isolated neutral V–Ta atom pair, lowest electronic state found, head-on collision, vs. center-of-mass energy
functional: scalar-relativistic ωB97M-V
remark: not checked against measurements
r_min(E = 300 eV): 0.833 Å
r_min(E = 1000 eV): 0.622 Å
r_min(E = 3000 eV): 0.4474 Å

isolated neutral V–La atom pair, lowest electronic state found, head-on collision, vs. center-of-mass energy
functional: scalar-relativistic CCSD(T)
remark: not checked against measurements
r_min(E = 10 eV): 1.572 Å
r_min(E = 30 eV): 1.362 Å
r_min(E = 100 eV): 1.095 Å
r_min(E = 300 eV): 0.859 Å
r_min(E = 1000 eV): 0.613 Å
r_min(E = 3000 eV): 0.4387 Å

isolated neutral Ag–Re atom pair, lowest electronic state found, head-on collision, vs. center-of-mass energy
functional: scalar-relativistic r2SCAN
remark: not checked against measurements; lacks spin-orbit coupling, which matters here
r_min(E = 1 eV): 2.065 Å
r_min(E = 3 eV): 1.941 Å
r_min(E = 10 eV): 1.727 Å
r_min(E = 30 eV): 1.478 Å
r_min(E = 100 eV): 1.202 Å

isolated neutral Cs–La atom pair, lowest electronic state found, head-on collision, vs. center-of-mass energy
functional: scalar-relativistic CCSD(T)
remark: not checked against measurements
r_min(E = 3 eV): 2.417 Å
r_min(E = 10 eV): 2.087 Å
r_min(E = 30 eV): 1.754 Å
r_min(E = 100 eV): 1.386 Å
r_min(E = 300 eV): 1.047 Å

an isolated pair of neutral Sn and Sb atoms, lowest electronic state found, head-on collision, by centre-of-mass energy
functional: scalar-relativistic PBE0
remark: not checked against measurements
r_min(E = 1 eV): 2.038 Å
r_min(E = 3 eV): 1.943 Å
r_min(E = 10 eV): 1.759 Å
r_min(E = 30 eV): 1.524 Å
r_min(E = 100 eV): 1.242 Å
r_min(E = 300 eV): 0.996 Å

isolated neutral S–Ni atom pair, lowest electronic state found, head-on collision, vs. center-of-mass energy
functional: scalar-relativistic LDA
remark: not checked against measurements
r_min(E = 1000 eV): 0.4729 Å
r_min(E = 3000 eV): 0.3181 Å

isolated neutral Te–Hg atom pair, lowest electronic state found, head-on collision, vs. center-of-mass energy
functional: scalar-relativistic LDA
remark: not checked against measurements
r_min(E = 1000 eV): 0.774 Å
r_min(E = 3000 eV): 0.570 Å

an isolated pair of neutral Co and Br atoms, lowest electronic state found, head-on collision, by centre-of-mass energy
functional: scalar-relativistic ωB97M-V
remark: not checked against measurements
r_min(E = 1000 eV): 0.570 Å
r_min(E = 3000 eV): 0.3961 Å

isolated neutral Mn–Co atom pair, lowest electronic state found, head-on collision, vs. center-of-mass energy
functional: scalar-relativistic MP2
remark: not checked against measurements; far from CCSD(T), as second order isn't enough
r_min(E = 10 eV): 1.233 Å
r_min(E = 30 eV): 1.095 Å

an isolated pair of neutral Rh and Cs atoms, lowest electronic state found, head-on collision, by centre-of-mass energy
functional: scalar-relativistic ωB97M-V
remark: not checked against measurements
r_min(E = 1000 eV): 0.721 Å
r_min(E = 3000 eV): 0.521 Å

isolated neutral Li–Co atom pair, lowest electronic state found, head-on collision, vs. center-of-mass energy
functional: scalar-relativistic Hartree-Fock
remark: not checked against measurements
r_min(E = 3 eV): 1.688 Å
r_min(E = 10 eV): 1.150 Å
r_min(E = 30 eV): 0.863 Å
r_min(E = 100 eV): 0.616 Å
r_min(E = 300 eV): 0.4179 Å
r_min(E = 1000 eV): 0.2604 Å

isolated neutral S–Tc atom pair, lowest electronic state found, head-on collision, vs. center-of-mass energy
functional: scalar-relativistic CCSD(T)
remark: not checked against measurements
r_min(E = 1000 eV): 0.541 Å
r_min(E = 3000 eV): 0.3698 Å

an isolated pair of neutral H and Zr atoms, lowest electronic state found, head-on collision, by centre-of-mass energy
functional: scalar-relativistic Hartree-Fock
remark: not checked against measurements
r_min(E = 1000 eV): 0.1812 Å
r_min(E = 3000 eV): 0.0960 Å

isolated neutral Na–Sr atom pair, lowest electronic state found, head-on collision, vs. center-of-mass energy
functional: scalar-relativistic PBE0
remark: not checked against measurements
r_min(E = 1 eV): 2.606 Å
r_min(E = 3 eV): 2.122 Å
r_min(E = 10 eV): 1.640 Å
r_min(E = 30 eV): 1.301 Å
r_min(E = 100 eV): 0.950 Å
r_min(E = 300 eV): 0.700 Å

isolated neutral Cr–Ga atom pair, lowest electronic state found, head-on collision, vs. center-of-mass energy
functional: scalar-relativistic CCSD(T)
remark: not checked against measurements
r_min(E = 1 eV): 1.948 Å
r_min(E = 3 eV): 1.782 Å
r_min(E = 10 eV): 1.523 Å
r_min(E = 100 eV): 0.992 Å
r_min(E = 300 eV): 0.750 Å
r_min(E = 1000 eV): 0.530 Å

isolated neutral O–In atom pair, lowest electronic state found, head-on collision, vs. center-of-mass energy
functional: scalar-relativistic r2SCAN
remark: not checked against measurements
r_min(E = 1 eV): 1.475 Å
r_min(E = 3 eV): 1.423 Å
r_min(E = 10 eV): 1.304 Å
r_min(E = 30 eV): 1.134 Å
r_min(E = 100 eV): 0.891 Å
r_min(E = 300 eV): 0.671 Å

isolated neutral Y–Zr atom pair, lowest electronic state found, head-on collision, vs. center-of-mass energy
functional: scalar-relativistic Hartree-Fock
remark: not checked against measurements
r_min(E = 1 eV): 2.276 Å
r_min(E = 3 eV): 2.046 Å
r_min(E = 10 eV): 1.750 Å
r_min(E = 30 eV): 1.476 Å
r_min(E = 100 eV): 1.176 Å
r_min(E = 300 eV): 0.914 Å

an isolated pair of neutral Tl and Pb atoms, lowest electronic state found, head-on collision, by centre-of-mass energy
functional: scalar-relativistic LDA
remark: not checked against measurements; lacks spin-orbit coupling, which matters here
r_min(E = 1 eV): 2.142 Å
r_min(E = 3 eV): 2.030 Å
r_min(E = 10 eV): 1.832 Å
r_min(E = 30 eV): 1.603 Å
r_min(E = 100 eV): 1.330 Å

isolated neutral Ti–La atom pair, lowest electronic state found, head-on collision, vs. center-of-mass energy
functional: scalar-relativistic LDA
remark: not checked against measurements
r_min(E = 1000 eV): 0.609 Å
r_min(E = 3000 eV): 0.4329 Å

isolated neutral Co–Ru atom pair, lowest electronic state found, head-on collision, vs. center-of-mass energy
functional: scalar-relativistic Hartree-Fock
remark: not checked against measurements
r_min(E = 3 eV): 1.927 Å
r_min(E = 10 eV): 1.613 Å
r_min(E = 30 eV): 1.297 Å
r_min(E = 100 eV): 1.021 Å
r_min(E = 300 eV): 0.805 Å
r_min(E = 1000 eV): 0.602 Å

an isolated pair of neutral Se and Re atoms, lowest electronic state found, head-on collision, by centre-of-mass energy
functional: scalar-relativistic PBE0
remark: not checked against measurements
r_min(E = 1000 eV): 0.676 Å
r_min(E = 3000 eV): 0.501 Å

isolated neutral Ga–Lu atom pair, lowest electronic state found, head-on collision, vs. center-of-mass energy
functional: scalar-relativistic r2SCAN
remark: not checked against measurements
r_min(E = 1 eV): 2.038 Å
r_min(E = 3 eV): 1.902 Å
r_min(E = 10 eV): 1.652 Å
r_min(E = 30 eV): 1.387 Å
r_min(E = 100 eV): 1.109 Å
r_min(E = 300 eV): 0.874 Å

isolated neutral He–Se atom pair, lowest electronic state found, head-on collision, vs. center-of-mass energy
functional: scalar-relativistic Hartree-Fock
remark: not checked against measurements
r_min(E = 1 eV): 1.973 Å
r_min(E = 3 eV): 1.482 Å
r_min(E = 10 eV): 1.060 Å
r_min(E = 30 eV): 0.826 Å
r_min(E = 100 eV): 0.596 Å
r_min(E = 300 eV): 0.3952 Å

isolated neutral Nb–Ag atom pair, lowest electronic state found, head-on collision, vs. center-of-mass energy
functional: scalar-relativistic PBE0
remark: not checked against measurements
r_min(E = 1 eV): 2.061 Å
r_min(E = 3 eV): 1.919 Å
r_min(E = 10 eV): 1.684 Å
r_min(E = 30 eV): 1.433 Å
r_min(E = 100 eV): 1.154 Å
r_min(E = 300 eV): 0.919 Å

isolated neutral Pd–Pt atom pair, lowest electronic state found, head-on collision, vs. center-of-mass energy
functional: scalar-relativistic LDA
remark: not checked against measurements; lacks spin-orbit coupling, which matters here
r_min(E = 1 eV): 1.837 Å
r_min(E = 3 eV): 1.773 Å
r_min(E = 10 eV): 1.638 Å
r_min(E = 30 eV): 1.451 Å
r_min(E = 100 eV): 1.205 Å

isolated neutral Ar–Fe atom pair, lowest electronic state found, head-on collision, vs. center-of-mass energy
functional: scalar-relativistic CCSD(T)
remark: not checked against measurements
r_min(E = 3 eV): 1.844 Å
r_min(E = 30 eV): 1.211 Å
r_min(E = 100 eV): 0.909 Å
r_min(E = 300 eV): 0.694 Å
r_min(E = 1000 eV): 0.4838 Å
r_min(E = 3000 eV): 0.3242 Å

isolated neutral Sr–Y atom pair, lowest electronic state found, head-on collision, vs. center-of-mass energy
functional: scalar-relativistic LDA
remark: not checked against measurements
r_min(E = 1000 eV): 0.639 Å
r_min(E = 3000 eV): 0.4585 Å

isolated neutral La–Pt atom pair, lowest electronic state found, head-on collision, vs. center-of-mass energy
functional: scalar-relativistic ωB97M-V
remark: not checked against measurements; lacks spin-orbit coupling, which matters here
r_min(E = 1 eV): 1.810 Å
r_min(E = 3 eV): 1.760 Å
r_min(E = 10 eV): 1.647 Å
r_min(E = 30 eV): 1.479 Å
r_min(E = 100 eV): 1.245 Å

isolated neutral Ba–Hg atom pair, lowest electronic state found, head-on collision, vs. center-of-mass energy
functional: scalar-relativistic Hartree-Fock
remark: not checked against measurements
r_min(E = 1000 eV): 0.789 Å
r_min(E = 3000 eV): 0.579 Å

isolated neutral Br–In atom pair, lowest electronic state found, head-on collision, vs. center-of-mass energy
functional: scalar-relativistic PBE0
remark: not checked against measurements
r_min(E = 1000 eV): 0.667 Å
r_min(E = 3000 eV): 0.4716 Å

isolated neutral Si–Ir atom pair, lowest electronic state found, head-on collision, vs. center-of-mass energy
functional: scalar-relativistic Hartree-Fock
remark: not checked against measurements
r_min(E = 1000 eV): 0.571 Å
r_min(E = 3000 eV): 0.4001 Å

isolated neutral Ar–In atom pair, lowest electronic state found, head-on collision, vs. center-of-mass energy
functional: scalar-relativistic LDA
remark: not checked against measurements
r_min(E = 1 eV): 2.285 Å
r_min(E = 3 eV): 2.014 Å
r_min(E = 10 eV): 1.696 Å
r_min(E = 30 eV): 1.404 Å
r_min(E = 100 eV): 1.083 Å
r_min(E = 300 eV): 0.821 Å